crystal & symmetry & case & method & result \\
\hline
LaGaAsF & P4/nmm & - & r²SCAN & ρ 6.080 g/cm3; ⟨d_NN⟩ 2.753 Å; unit-cell parameter a 3.955 Å; cell parameter along the c axis 10.57 Å; mean Ga-site bond distance (CN = 4) 2.796 Å \\
Ba₂LaNbO₆ & R3̄ & +0.8% (0001) biaxial strain & HISS+SOC & calculated energy band gap 5.34 eV \\
Sr2Ni2Ru2Si3Ge & C2 & +1.5% biaxial strain in the (001) plane, other dimensions held & r²SCAN & lowest zone-centre optic mode frequency (negative when imaginary) 112.8 cm^-1 \\
TiCuZnAl & F-43m & - & r²SCAN & electron mean free path λ (300 K) 7.181 nm \\
Pb₄Sn₂SeTe₅ & P3m1 & - & DD-r2SCANH & calculated direct band gap 0.771 eV \\
CsRbCd₂P₂ & P4mm & +1.6% biaxial (001) strain at constant perpendicular cell length & PET-MAD-S 1.6+D3(BJ) (machine-learned potential) & lowest zone-centre optic mode frequency (negative when imaginary) 63.25 cm^-1 \\
Hg2BrI & P42cm & - & rVV10 & calculated energy band gap 0.00 eV \\
Cd₂Hg₂ZnTe₅ & Cm & - & r²SCAN & mean Te-site bond distance (CN = 4) 2.805 Å \\
CdHg3SeTe3 & Amm2 & - & HSE & enthalpy of formation -0.36 eV per atom \\
CdZn₃SeTe₃ & Amm2 & +1% (010) biaxial strain & LDA & ΔE vs. the undeformed cell 1.674 meV atom⁻¹; half-trace of the in-plane stress tensor (compression negative) 0.981 GPa \\
ordered Ta₀.₅Nb₀.₅Pt & C2/m & +2.4% (001) biaxial strain & GGA-PBEsol & V/N 16.4 Å3/atom \\
GePb₃C₃Sn & Cm & - & r²SCAN & ρ 8.471 g/cm3; ⟨d_NN⟩ 2.297 Å; unit-cell parameter a 7.843 Å; b-axis length 7.783 Å; cell parameter along the c axis 6.683 Å; interaxial angle β in the conventional cell 125.3 degrees \\